Computed values

With r²SCAN, we obtain for Sc3Ga5BAl3N12 in P31m a directionally averaged hole effective mass (harmonic mean) of 0.753 m_e and an enthalpy of mixing ΔH_mix from the P3m1 end members ScGa2AlN4 and ScB2AlN4 of -1.839 meV atom⁻¹. Calculations on a neutral O interstitial in CdZnIn4O8 in F-43m (28-atom cell, from the pure elements) with LDA (remark: doubtful: it includes the strain energy of another functional's geometry) yield a defect formation enthalpy ΔHf of 1.04 eV. With PET-MAD-S 1.6 (machine-learned potential), we obtain for TiHfCN in P4/mmm a Voigt–Reuss–Hill shear modulus of 168.1 GPa, an aggregate Young's modulus Y (VRH) of 414.3 GPa, an elastic stiffness c11 of 455.3 GPa, an elastic stiffness c12 of 187.9 GPa, an elastic stiffness c13 of 112.0 GPa and an elastic stiffness c33 of 590.8 GPa. Calculations on RuNiGe2 in Pmc2_1 with MACE-MPA-0 (machine-learned potential) yield a bulk modulus of 137 GPa. With PBE, we obtain for the (110) surface of NiCuAl2 in P4/mmm (6.2 Å film) a DOS near EF (about ±0.2 eV) of 0.426 states/eV per atom. Calculations on Au substituting for Ni (site 1 of 2) in CoNi3Si8 in Cmmm (1 in 6) with PBE yield a DOS near EF (about ±0.4 eV) of 0.255 states/eV per atom. With HSE06@PBE, we obtain for Sn2S3Se(110) in Imm2 (15.7 Å thick layer) an ionization potential (IP) of 6.41 eV. Calculations on a 2D sheet of 1T-CrTe2 (2-layer) with optB88-vdW yield a calculated electronic band gap of 0.00 eV.